Within r2SCAN with HSE06 band edges, Cl on O's site in BiMg2O2(PO4) in Pnma (site 8d at 0.0 0.5 0.83) is found to have a (0/+1) thermodynamic transition level above the valence band edge of 4.11 eV, a (0/+1) thermodynamic transition level below the conduction band edge of 0.98 eV, a (-1/0) thermodynamic transition level above the valence band edge of 4.62 eV and a (-1/0) thermodynamic transition level below the conduction band edge of 0.46 eV.
Within r2SCAN with HSE06 band edges, F_O in GaLiSi₂O₆ in C2/c (site 8f at 0.13 0.26 0.67, in the growth that favours it most) (remark: The perfect crystal gains by a distortion that a defect or a carrier set off in another calculation, so it is probably unstable at 0 K, and these numbers are for the undistorted form) is found to have an energy of defect formation with the Fermi level at the gap centre of 0.32 eV.
Zr on Sc's site in Y3ScO6 in R-3 (site 3b at 0 0 0.5) was studied in r2SCAN with HSE06 band edges, where its full width at half maximum of the emission band at 300 K for hole capture at charge 0 equals 0.74 eV.
Within HSE06, Br on Se's site in 1T-SnSe2 in P-3m1 is found to have a (0/+1) thermodynamic transition level above the valence band edge of 1.28 eV and a (0/+1) thermodynamic transition level below the conduction band edge of 0.02 eV.
a Ta₅As₄(310) slab in I4/m (terminated by As (out of TaAs) over Ta, As, Ta (out of TaAs) and Ta) was studied in r2SCAN, where its E_surf equals 1.44 J m-2.
C diffusing interstitially in zircon-type HfSiO₄ (q=-2) was studied in r2SCAN (remark: this method missed its lab check), where its activation energy for migration along [1 0 0] equals 1.26 eV.
Within r2SCAN+rVV10, a self-trapped electron polaron in Cd₂HgS₃ in Cmc2₁ (remark: no self-trapped carrier was found) is found to have a trapping energy of 0.00 eV.
Within r2SCAN, the (001) surface of ZrIrSi in Pnma (ending in Zr over Si) is found to have an E_surf of 2.60 J m-2.
a La₅Si₃(101) slab in I4/mcm (terminated by a half-occupied layer of La over La and Si) was studied in r2SCAN, where its workfunction equals 2.52 eV.
The (0001) surface of MgB9N in R-3m (ending in Mg over 3 B, from the bulk band edges) was studied in r2SCAN, where its CBM depth below vacuum equals 3.40 eV.
The (100) surface of NdIrSi in P213 (ending in Si over Nd) was studied in r2SCAN, where its workfunction equals 3.58 eV.
The (100) surface of tilasite (CaMgAsO₄F) (terminated by O over O and CaMgAsF) was studied in r2SCAN, where its E_surf equals 0.61 J m-2.
Within r2SCAN with HSE06 band edges, Br_O in CuSr₂O₂Br in R3̄m (in the growth that favours it most) is found to have an energy of defect formation with the Fermi level at the gap centre of 2.53 eV.
Within r2SCAN on a learned potential's paths, Ba migration by the vacancy mechanism in Ba2TiO4 in P21/c (charge: 2, path: the easiest) is found to have a migration energy barrier of 1.62 eV.
Se_Al in Al₂Ag₂TeSe₃ in C2 was studied in r2SCAN+rVV10 with HSE06 band edges (remark: further charges may be stable), where its zero-phonon line for electron capture in charge state 0 equals 1.25 eV, its Franck-Condon shift dFC for capture of an electron by a center of charge 0 equals 0.31 eV, its average phonon energy for electron capture in charge state 0 equals 19 meV, its lower bound on the electron–phonon coupling strength (Huang–Rhys S) for electron capture at defect charge 0 equals 16.5, its classical electron capture barrier ΔEb (initial charge 0) equals 0.71 eV and its luminescence band maximum for radiative capture of an electron by the defect with charge 0 equals 0.94 eV.
Within r2SCAN, the (111) surface of V3Co in Pm-3n (ending in half a plane of Co over 3 V) is found to have an E_surf of 3.28 J m-2.
a LuKS₂(0001) slab in R3̄m (terminated by a half-occupied layer of K over S, from the bulk band edges) was studied in r2SCAN (remark: The ionisation energy lies outside the usual range, so it may be wrong), where its valence band maximum below the vacuum level equals 1.77 eV.
Within r2SCAN, a WBi₂O₆(100) slab in Aea2 (terminated by a half-occupied layer of O over O, Bi, W, Bi, O and 4 O, from the bulk band edges) is found to have a CBM depth below vacuum of 4.47 eV.
Within r2SCAN+rVV10, a chalcopyrite Ga₂SbAs(001) slab (terminated by a half-occupied layer of Ga over SbAs) is found to have an outward displacement of the outermost Ga atoms relative to the slab centre of -1.21 Å.
Within r2SCAN+rVV10 with HSE06 band edges, WMoSe2S2 in P-6m2 (remark: only lower bounds) is found to have a p-type doping limit above the VBM of -1.50 eV and an n-type doping limit below the CBM of -1.34 eV.
Sn on In's site in LiMg2InSe4 in Pmn21 was studied in HSE06, where its (0/+1) thermodynamic transition level above the valence band edge equals 2.19 eV, its (0/+1) thermodynamic transition level below the conduction band edge equals 0.92 eV, its (-1/0) thermodynamic transition level above the valence band edge equals 2.49 eV and its (-1/0) thermodynamic transition level below the conduction band edge equals 0.62 eV.
V_Te in Hg₃MgTe₄ in P4̄3m was studied in HSE06 (remark: further charges may be stable), where its (0/+2) thermodynamic transition level above the valence band edge equals 0.68 eV and its (0/+2) thermodynamic transition level below the conduction band edge equals 0.09 eV.
Within r2SCAN+rVV10, a random solid solution of (Bi₀.₆₂₅As₀.₃₇₅)₂S₃ in Pnma is found to have an alloy mixing energy E_mix of 3.2 meV per atom, a regular solution parameter Ω of 0.034 eV per shared site, a theoretical density of 5.61 g/cm^3 and a (V − V_Vegard)/V_Vegard of 2.4 %.
Within r2SCAN+U, a Fe₂B₂O₅(101̄) slab in P1̄ (terminated by O over Fe, B and O) is found to have an on-site magnetic moment μ of the outermost Fe atoms of 3.30 Bohr magnetons.
Within r2SCAN, Cu3Nb2O8 in P-1 is found to have a shortest Nb–O bond length of 1.85 Å and a shortest Cu–O bond length of 1.91 Å.
Within r2SCAN, a FeTi₂Si₂(010) slab in C2/m (terminated by FeTi2Si2 over FeTi2Si2) is found to have an on-site magnetic moment μ of the outermost Fe atoms of 2.48 Bohr magnetons.
Oᵢ in rhombohedral Ca₃SiO₅ in R3m was studied in DD-RSH-CAM (remark: further charges may be stable; The perfect crystal gains by a distortion that a defect or a carrier set off in another calculation, so it is probably unstable at 0 K, and these numbers are for the undistorted form), where its (-2/0) thermodynamic transition level above the valence band edge equals 3.64 eV and its (-2/0) thermodynamic transition level below the conduction band edge equals 3.02 eV.
Cl on O's site in Ba4Sb6O19 in I23 (site 2a at 0 0 0) was studied in DD-RSH-CAM, where its (0/+1) thermodynamic transition level above the valence band edge equals 4.23 eV and its (0/+1) thermodynamic transition level below the conduction band edge equals 0.05 eV.
a Li₂KBO₃(011) slab in Pnma (terminated by Li over K, from the bulk band edges) was studied in HSE06, where its CBM depth below vacuum equals -0.97 eV.
The dilute limit of As doping in Pt₃NiSi₄ in P2₁/m was studied in r2SCAN (remark: it replaces Si), where its solution energy at the solubility limit equals 0.78 eV and its solute-induced volume change equals 3.8 Å³ per solute atom.
a TaBa₂O₃N(100) slab in Cmcm (terminated by BaO over TaON, from the bulk band edges) was studied in r2SCAN, where its valence band maximum below the vacuum level equals 2.29 eV.
Within HSE06, a Zn₂La₂SbAsO₂(102) slab in P4mm (terminated by O over Zn and Sb, from the bulk band edges) is found to have a valence band maximum below the vacuum level of 3.73 eV.